DFT results

Q: What does G0W0+BSE give for C$_{6}$HBr$_{2}$N$_{3}$O$_{6}$ (space group #5) (at 1.5 GPa)?
A: The binding energy of the lowest direct exciton is 2.826 eV and the energy of the lowest bright exciton is 3.749 eV.

Q: What does r2SCAN give for HfTiCN (space group #123) (remark: doubtful: two programs disagree under PBEsol; without LO-TO splitting)?
A: The highest zone-center phonon frequency is 634 cm⁻¹.

Task: estimate the PBEsol result for ordered PbZr$_{0.5}$Hf$_{0.5}$O$_{3}$ (space group #99).
Answer: calculated band gap 2.14 eV

Q: What does r2SCAN+rVV10+SOC give for LiSc2BiO6 (space group R3) (-2.25% biaxial strain in the (0001) plane, other dimensions held)?
A: The mean electron effective mass is 0.76 electron masses.

Task: estimate the MS-B86bl result for CdHfF6 (space group R-3).
Answer: volume 19.4 Å³ per atom

Task: estimate the PBEsol result for CuAu$_{2}$AsO$_{4}$ (space group #1).
Answer: volume 14.5 Å³ per atom

Q: What does PBEsol give for a freestanding sheet of Hg$_{6}$TeS$_{3}$Se$_{2}$ (both in-plane lattice constants changed by +1.6%) (remark: doubtful)?
A: The electron affinity is 4.96 eV.

Task: estimate the PBEsol+DMFT result for Ru$_{2}$CoPt$_{4}$Cu intermetallic (space group #123).
Answer: largest lasting moment of a d shell in the paramagnet 1.250 μB, largest instantaneous moment of a d shell 1.800 μB and mass enhancement of the quasiparticles 1.984

Task: estimate the r2SCAN result for SrWF$_{6}$ (strontium tungsten fluoride) (space group #225) (initial structure: I4/m).
Answer: formation energy -3.06 eV per atom

Q: What does PBEsol+DMFT give for Cu3Au-type Mn$_{3}$Ge (-0.8% isotropic strain within the (111) plane)?
A: The largest lasting moment of a d shell in the paramagnet is 2.770 μB and the largest instantaneous moment of a d shell is 3.155 μB.

Q: What does r2SCAN+D3(BJ) give for Zr$_{2}$TiTaS$_{8}$ (zirconium titanium tantalum sulfide) (space group #164) (in the unit cell of Zr$_{2}$TiVS$_{8}$)?
A: The mean distance to the nearest neighbour is 2.499 Å and the mean distance from the Ta site to its 6 nearest neighbours is 2.494 Å.

Task: estimate the r2SCAN result for Ni$_{2}$CoAl$_{3}$ intermetallic (space group #65).
Answer: density of states within about 0.2 eV of the Fermi level 0.548 states/eV per atom

Task: estimate the v2-sregTM result for Mo$_{6}$Ni$_{7}$ intermetallic (space group #166).
Answer: calculated band gap 0.00 eV

Q: What does HSE06 give for ZnCu$_{2}$SiO$_{2}$Se$_{2}$ (space group #42) (at 8 GPa) (remark: doubtful)?
A: The calculated smallest direct gap is 0.377 eV.

Task: estimate the PBEsol result for MgHfN2 (space group P3m1).
Answer: shear modulus (Hill average) 66.70 GPa, Young's modulus (Hill average) 178.5 GPa, elastic constant C11 357.3 GPa, elastic constant C12 125.6 GPa and elastic constant C13 79.51 GPa

Task: estimate the r2SCAN result for titanium(III) oxyfluoride (space group #92).
Answer: lattice constant a 4.833 Å, lattice constant c 5.892 Å, density 3.999 g/cm³ and mean distance to the nearest neighbour 1.930 Å
As measured, TiOF (rutile, P42/mnm) has a density of 4.22 g/cm³ (X-ray density, X-ray cell).

Q: What does PET-OMat-S (machine-learned potential) give for TiV$_{3}$Mo$_{8}$ intermetallic (space group #115)?
A: The formation energy is 0.27 eV per atom.

Task: estimate the rev-vdW-DF2 result for Ni$_{3}$GeSe$_{2}$ (space group #194).
Answer: volume 16.1 Å³ per atom

Task: estimate the rev-vdW-DF2 result for ordered Sn$_{0.25}$Ge$_{0.75}$Se$_{0.5}$Te$_{0.5}$ (space group #160) (-0.75% axial strain in the [1$\bar{1}$00] direction).
Answer: energy relative to the unstrained cell 0.313 meV/atom and uniaxial stress, positive in tension -0.478 GPa

Task: estimate the HSE06 result for Na3Mn2BiO6 (space group C2).
Answer: calculated smallest direct gap 2.421 eV and largest spin moment on one atom 3.748 μB

Q: What does r2SCAN+rVV10 give for hexagonal GST147 (sheared by +6.75% between the [11$\bar{2}$0] and [1$\bar{1}$00] axes)?
A: The energy relative to the unstrained cell is 14.09 meV/atom and the shear stress is 2.083 GPa.

Task: estimate the PBEsol result for In$_{4}$AlP$_{3}$Bi$_{2}$ (space group #119) (remark: without LO-TO splitting).
Answer: highest zone-center phonon frequency 311 cm⁻¹

Task: estimate the PBEsol result for Ru$_{2}$Si (ruthenium silicide) (space group #194).
Answer: formation energy -0.19 eV per atom

Q: What does PBEsol give for PaRu$_{2}$In intermetallic (space group #225)?
A: The formation energy is -0.33 eV per atom.

Task: estimate the r2SCAN result for Ti$_{2}$TaAl$_{3}$ intermetallic (space group #65) (-3.6% axial strain in the [100] direction).
Answer: lattice constant a 3.844 Å, lattice constant b 12.14 Å, lattice constant c 4.122 Å, density 6.176 g/cm³, mean distance to the nearest neighbour 2.785 Å and shortest distance from Ta to its first shell of neighbours 2.786 Å

Task: estimate the r2SCAN result for Hf$_{2}$PtNiSi$_{2}$ (hafnium platinum nickel silicide) (space group #160).
Answer: hole mass (harmonic mean over directions) 0.626 m_e, shear modulus (Hill average) 82.61 GPa, Young's modulus (Hill average) 213.3 GPa, elastic constant C11 280.3 GPa and elastic constant C12 119.1 GPa

Task: estimate the BEEF-vdW result for Nb$_{2}$Mo$_{3}$Se$_{10}$ (niobium molybdenum selenide) (space group #8) (remark: doubtful: it includes the strain energy of another functional's geometry).
Answer: formation energy -0.70 eV per atom

Q: What does SevenNet-l3i5 (machine-learned potential) give for LiRbGeF$_{6}$ (space group #149)?
A: The formation energy is -2.79 eV per atom.

Task: estimate the HSE12s result for RbCuMnTe2 (space group I-4m2).
Answer: largest spin moment on one atom 4.540 μB

Task: estimate the r2SCAN+SOC result for VSi (space group P213).
Answer: density of states within about 0.2 eV of the Fermi level 0.448 states/eV per atom

Q: What does r2SCAN give for HgCsN$_{3}$O$_{6}$ (space group #146) (remark: doubtful: two programs disagree under PBEsol)?
A: The calculated band gap is 1.58 eV.

Q: What does MACE-MPA-0 (machine-learned potential) give for Ru<sub>4</sub>IrPtNi<sub>2</sub>Al<sub>8</sub> (space group No. 42)?
A: The volume is 13.3 Å³ per atom.